Formula & Symmetry & Case & Functional & Remark & Result \\
\hline
Si & Fd-3m & γ-line for a rigid shift of 1/2[1-10] on the (111) plane, shuffle set, free-electron concentration of 10×10²⁰ cm⁻³ & r2SCAN & not checked against measurements & γ_usf with in-plane atomic positions held fixed and relaxation along the plane normal 1580 mJ/m²; normalised shear displacement at the peak of the γ-line, out-of-plane relaxation only 0.5; ideal shear strength (atoms relaxed only normal to the slip plane) 13.04 GPa \\
gaseous ZnH(NH2) & - & name: amidohydridozinc & ωB97M-V//ωB97X-D3(BJ) & - & cation relaxation energy (E_relaxed − E_neutral geometry) -0.27 eV \\
NH2 adsorbed at the bare (-111) face of monoclinic HfO2 & - & intact molecule, surface coverage 0.76 nm^-2 & r2SCAN+rVV10 & - & Bader charge on the adsorbate (net, positive for electron loss) -0.04 e; shift in the local vacuum level above the surface upon adsorption -0.43 eV; absolute net spin population of the adsorbate from Hirshfeld analysis 0.80 μ_B \\
TiN(001)/Cu(111) (rock-salt/fcc) heterostructure & - & stack order bottom → top, 3:5 coincidence-lattice match, strained by at most 1.7%, twist angle 14° between consecutive crystals' close-packed rows & PBEsol & the same calculation in r2SCAN missed its lab check; an idealized interface & Wad (Cu on TiN) 1.43 J/m2 \\
amorphous In-Ga oxide (In:Ga = 1:2) & - & O atom (of a hydroxyl; neighbours In at 2.13 Å (which has 6 O), In at 2.19 Å (5 O), In at 2.30 Å (6 O); H at 1.000 Å; 1.0 Å from the defect) at interstitial H (charge +1; as a hydroxyl; nearest metals Ga at 2.5 Å, In at 2.6 Å, In at 2.6 Å, In at 2.9 Å and In at 2.9 Å) & LAK on r2SCAN geometries & such values missed their lab check; a learned potential made the glass; includes a lasting rearrangement of the glass & ¹⁷O quadrupole coupling C_Q (eQV_zz/h) -4.86 MHz; asymmetry ηQ of the quadrupole coupling tensor 0.75 \\
bare W(110) & - & reaction HfCp2Me2 → Hf(C5H5)2Me* + Me* (HfCp2Me2 = bis(cyclopentadienyl)dimethylhafnium) at a full inhibitor layer of aniline (bound by aniline → C6H6N* + ½ H2; 2.0 per nm²), 1.48 nm² cell & optB88-vdW//r2SCAN+rVV10 & not checked against measurements & energy change of reaction from isolated reactants to adsorbed products 0.13 eV \\
amorphous indium zinc oxide (In:Zn = 2:1) with self-trapped holes forming a peroxide defect of charge +2 & - & on atoms within a few Å of an O site at the top of the valence band, originally bonded to Zn at 1.90 Å, Zn at 2.06 Å, In at 2.19 Å, In at 2.34 Å & r2SCAN & a learned potential made the glass; not checked against measurements, and a related check on crystals missed; a single hole may be bound too weakly; one site in one model & charge-state transition level (2+/1+) under the CBM 0.75 eV; charge-state transition level (2+/1+) referenced to the VBM 0.16 eV \\
θ-Al2O3 & - & F incorporated on the O sublattice, charge 0, spin 1/2, on the O site with 3 Al at a mean 1.79 Å, about Cs symmetry, nucleus: Al with 3 O at 1.75 to 1.81 Å and 1 F at 1.97 Å, with the most spin, mean of 2 alike & HSE06 & this charge is never the stable one; the isotropic part lacks core polarization & isotropic hyperfine parameter a for ²⁷Al 526 MHz; b(²⁷Al) = (A∥ − A_iso)/2 27.3 MHz \\
SiPh(OMe)3 adsorbed on bare α-MoO3(010) & - & intact molecule, surface coverage 0.77 nm^-2 & HSE06-D3//r2SCAN+rVV10 & not checked against measurements & adsorbate binding energy Eb (more negative = stronger binding) -0.69 eV \\
initially bare Ir(100), after adsorbing 10.2 H per nm² & - & reaction H(g) → H(surface), 1.18 nm² cell & RPBE//r2SCAN+rVV10 & r2SCAN+rVV10 missed its lab check & coverage-averaged reaction energy, 0 → this coverage -2.81 eV \\
silanol-terminated SiO2(101) in the α-cristobalite structure, αOH = 4.9 OH/nm² (single silanols only) & - & reaction O-WF5* + GeH4 → O-WHF4* + GeH3F (ligand swap with a co-reactant; following O-H* + WF6 → O-WF5* + HF; the grafted W is bonded to one O of the surface), periodic surface cell, 1.63 nm² & transition-state theory on RPBE//r2SCAN+rVV10 & not checked against measurements; the products lie above the transition state & lg(r/s⁻¹) per free surface site, gas → TS, 1 Torr, 100 °C -23.9; lg(r/s⁻¹) per free surface site, gas → TS, 1 Torr, 200 °C -18.6; lg(r/s⁻¹) per free surface site, gas → TS, 1 Torr, 300 °C -15.0; lg(r/s⁻¹) per free surface site, gas → TS, 1 Torr, 400 °C -12.5 \\
Sr-doped wurtzite ZnO with Sr on 4.17% of cation sites & - & 0 GPa, Zn46Sr2O48 quasirandom supercell, single configuration, one polar domain & r2SCAN+rVV10 & - & clamped-ion term e33^(0) -0.66 C m⁻²; internal-strain term of e33 2.02 C m⁻²; clamped-ion elastic stiffness C33 299 GPa \\